Computed values

PET-OMat-S (machine-learned potential) run on Mg3ZnS4 (Pm-3m), at 6 GPa finished: ΔH relative to R3̄m = -5.34 meV atom⁻¹